Computed values

Task: estimate the HSE06 result for a boron substitutional next to a nitrogen substitutional in Ge (at the measured lattice, charge 0, C3v symmetry, local vibrational mode: the 2nd highest of 3, 2-fold degenerate).
Answer: harmonic wavenumber (64-site cell, one k-point) 576 cm-1

Q: What does LDA give for vacancy-compensated Gd-doped Pca2₁ ZrO2, Gd on 12.5% of cation sites and vacancies on 3.12% of O sites ((001) film at +2% biaxial strain, one quasi-random Zr28Gd4O62 cell, single domain, axis 1 the long one and 3 along the polarization as counted from fluorite) (remark: not checked against measurements; a more distorted form of the stress-free polar phase is lower)?
A: The elastic constant C11 is 303 GPa, the elastic constant C22 is 341 GPa, the elastic constant C33 is 336 GPa, the elastic constant C23 is 122 GPa, the elastic constant C13 is 112 GPa and the elastic constant C12 is 110 GPa.

Task: estimate the PBEsol result for the band of the O-H stretch of hydrogen-bonded OH bonded to Si (the highest in wavenumber of 3 such; one mode per cell) at the reacting site after the step O-H* + SiMe3(OMe) → O-SiMe2(OMe)* + CH4 on SiO2 (amorphous, surface OH: 4.1 nm⁻²) (1.5 nm² cell) (remark: not checked against measurements; one small patch, and a learned potential made the glass; the product may have lower forms; rough, from few k-points).
Answer: infrared intensity (per cell, summed over both in-plane directions) 760 km/mol

Q: What does RPBE//rev-vdW-DF2 give for the splitting of Al(CH2CHCH2)(CH3)2* into Al(CH3)2* and CH2CHCH2* on the NiAl(100) surface with aluminum as the outermost layer (remark: no saddle was found on the path; further bonds break past the saddle)?
A: The energy of the proposed path's top above the adsorbed reactant is 0.10 eV and the energy of the proposed path's top relative to the gas-phase reactant is -1.28 eV.